Q: What does DFT (r2SCAN) give for SrLa2Cu2 (P4/mbm, No. 127)?
A: The mean Bader basin volume (Sr) is 26.1 Å³, the mean Bader basin volume (La) is 29.5 Å³ and the mean Bader basin volume (Cu) is 29.0 Å³.

Task: estimate the r2SCAN+U result for Fe6Ti4O15 (P-1, No. 2).
Answer: mean Bader basin volume (Fe) 8.8 Å³, mean Bader basin volume (Ti) 6.9 Å³ and mean Bader basin volume (O) 12.1 Å³

Task: estimate the r2SCAN+rVV10 result for Rb2KGaSb2 (Ibam, No. 72).
Answer: mean Bader basin volume (Rb) 34.0 Å³, mean Bader basin volume (K) 24.0 Å³, mean Bader basin volume (Ga) 20.5 Å³ and mean Bader basin volume (Sb) 57.6 Å³

Task: estimate the DFT (r2SCAN) result for TiTaPdCu (P4mm).
Answer: mean Bader basin volume (Ti) 10.2 Å³, mean Bader basin volume (Ta) 18.6 Å³, mean Bader basin volume (Pd) 18.5 Å³ and mean Bader basin volume (Cu) 13.4 Å³

Task: estimate the DFT (r2SCAN) result for Cu3Au4Al2 (C2/m, No. 12).
Answer: mean Bader basin volume (Cu) 12.2 Å³, mean Bader basin volume (Au) 21.2 Å³ and mean Bader basin volume (Al) 6.4 Å³

Q: What does DFT (r2SCAN) give for PrLuO3 (Pnma, No. 62)?
A: The mean Bader basin volume (Pr) is 17.5 Å³, the mean Bader basin volume (Lu) is 11.5 Å³ and the mean Bader basin volume (O) is 14.4 Å³.

Task: estimate the DFT (r2SCAN) result for NdCo2Si2 (I4/mmm).
Answer: mean Bader basin volume (Nd) 17.9 Å³, mean Bader basin volume (Co) 13.8 Å³ and mean Bader basin volume (Si) 15.5 Å³

Task: estimate the r2SCAN+rVV10 result for (NH4)4P2O7 (C2/c, No. 15).
Answer: mean Bader basin volume (N) 17.4 Å³, mean Bader basin volume (H) 2.5 Å³, mean Bader basin volume (P) 3.0 Å³ and mean Bader basin volume (O) 17.8 Å³

Task: estimate the DFT (r2SCAN) result for SrZn(SO4)2 (R-3, No. 148).
Answer: mean Bader basin volume (Sr) 16.9 Å³, mean Bader basin volume (Zn) 8.7 Å³, mean Bader basin volume (S) 3.4 Å³ and mean Bader basin volume (O) 13.5 Å³

Q: What does DFT (r2SCAN) give for YCo6P4 (P-6m2, No. 187)?
A: The mean Bader basin volume (Y) is 12.6 Å³, the mean Bader basin volume (Co) is 10.2 Å³ and the mean Bader basin volume (P) is 13.8 Å³.

Task: estimate the r2SCAN+rVV10 result for Cs2Sc2PaS6 (C2/m, No. 12).
Answer: mean Bader basin volume (Cs) 36.4 Å³, mean Bader basin volume (Sc) 10.3 Å³, mean Bader basin volume (Pa) 19.9 Å³ and mean Bader basin volume (S) 31.7 Å³

Task: estimate the DFT (r2SCAN) result for La6AgIn2 (P-62m, No. 189).
Answer: mean Bader basin volume (La) 30.6 Å³, mean Bader basin volume (Ag) 32.9 Å³ and mean Bader basin volume (In) 39.2 Å³

Task: estimate the DFT (r2SCAN) result for Zr5Ru4Pt (P4/mmm, No. 123).
Answer: mean Bader basin volume (Zr) 13.1 Å³, mean Bader basin volume (Ru) 21.7 Å³ and mean Bader basin volume (Pt) 23.5 Å³

Task: estimate the DFT (r2SCAN) result for Ir4Sn3Si (Pm, No. 6).
Answer: mean Bader basin volume (Ir) 21.0 Å³, mean Bader basin volume (Sn) 16.6 Å³ and mean Bader basin volume (Si) 11.1 Å³

Q: What does DFT (r2SCAN) give for LaMoN3 (P4mm, No. 99)?
A: The mean Bader basin volume (La) is 18.7 Å³, the mean Bader basin volume (Mo) is 10.0 Å³ and the mean Bader basin volume (N) is 13.2 Å³.

Task: estimate the r2SCAN+rVV10 result for Na2CdSnS4 (I-4, No. 82).
Answer: mean Bader basin volume (Na) 10.5 Å³, mean Bader basin volume (Cd) 20.5 Å³, mean Bader basin volume (Sn) 18.4 Å³ and mean Bader basin volume (S) 36.8 Å³